Simulation summary

We ran DFT-LDA on HfPd6Ge6 (P6/mmm) and found that its density of electronic states g(E) within roughly 0.4 eV on either side of the Fermi level is 0.510 states/eV per atom.
When Zr₄In₂AlGa (Cmmm) (under biaxial strain of +1% in the (001) plane) is calculated with HSE06 hybrid DFT, the density of electronic states g(E) within roughly 0.4 eV on either side of the Fermi level is 0.511 states/eV per atom, the E_strain is 2.663 meV/atom and the ⟨σ∥⟩ (tension positive) is 2.130 GPa.
We ran vdW-DF-cx on IrGe₄ (P3₁21) (under biaxial strain of -1.5% in the (0001) plane) and found that its density of electronic states g(E) within roughly 0.4 eV on either side of the Fermi level is 0.238 states/eV per atom.
We ran HISS+SOC on ScNi₃Ga₂ (P6₃/mmc) (uniaxially strained by -1% along [0001]) and found that its density of electronic states g(E) within roughly 0.4 eV on either side of the Fermi level is 0.311 states/eV per atom.
We ran r2SCAN+SOC on ZrRuSi (Ima2) and found that its density of electronic states g(E) within roughly 0.4 eV on either side of the Fermi level is 0.382 states/eV per atom.
We ran r2SCAN meta-GGA on Mg6Ni8ZnCd (Cmmm) and found that its density of electronic states g(E) within roughly 0.4 eV on either side of the Fermi level is 0.407 states/eV per atom.
We ran vdW-DF3-opt2 on CaZn (P4/mmm) and found that its density of electronic states g(E) within roughly 0.4 eV on either side of the Fermi level is 0.701 states/eV per atom.
We ran r2SCAN meta-GGA on PtFe₁₅ (Pm-3m) (uniaxially strained by +1% along [001]) and found that its density of electronic states g(E) within roughly 0.4 eV on either side of the Fermi level is 0.608 states/eV per atom, its spin polarization ratio near the Fermi energy is -44.14 % and its max. atomic spin moment ms is 2.707 μ_B.
When Fe₅Co₂Ni (I4/mmm) is calculated with r2SCAN meta-GGA, the density of electronic states g(E) within roughly 0.4 eV on either side of the Fermi level is 0.588 states/eV per atom, the spin polarization ratio near the Fermi energy is -56.09 % and the max. atomic spin moment ms is 2.931 μ_B.
When Ir₅Al₇ (P3m1) (at the lattice parameters of Ir₅Co₇) is calculated with AM05, the density of electronic states g(E) within roughly 0.4 eV on either side of the Fermi level is 0.412 states/eV per atom.
We ran r2SCAN meta-GGA on NiAgCu₁₂Ge₂ (Imm2) (-3.6% biaxial strain in (001), no Poisson relaxation) and found that its density of electronic states g(E) within roughly 0.4 eV on either side of the Fermi level is 0.303 states/eV per atom and its ⟨σ∥⟩ (tension positive) is -15.47 GPa.
We ran HSE06 hybrid DFT on Ga₃Al₃N₄P₂ (P3m1) (uniaxially strained by -3% along [11-20]) and found that its density of electronic states g(E) within roughly 0.4 eV on either side of the Fermi level is 0.029 states/eV per atom.
When Mn₃Co₄Al (Cmmm) (Cmmm-ordered, unlike-pair fraction 42%) is calculated with r2SCAN meta-GGA, the density of electronic states g(E) within roughly 0.4 eV on either side of the Fermi level is 0.734 states/eV per atom, the spin polarization ratio near the Fermi energy is 45.98 %, the max. atomic spin moment ms is 3.041 μ_B and the relative energy vs. I4/mmm ordering is 5.434 meV/atom.
When NaLaNiCuAs2 (P-6m2) (+1.6% biaxial strain in the (0001) plane, other dimensions held) is calculated with HSE06 hybrid DFT, the density of electronic states g(E) within roughly 0.4 eV on either side of the Fermi level is 0.321 states/eV per atom, the E_strain is 6.593 meV/atom and the ⟨σ∥⟩ (tension positive) is 3.097 GPa.
When Ag₇AuCd₂Sb (Cm) (at the lattice parameters of Ag₇AuGa₂Sb) is calculated with WC, the density of electronic states g(E) within roughly 0.4 eV on either side of the Fermi level is 0.260 states/eV per atom.
We ran r2SCAN+rVV10 on Al₃B₃N₅As (Cm) and found that its density of electronic states g(E) within roughly 0.4 eV on either side of the Fermi level is 0.086 states/eV per atom.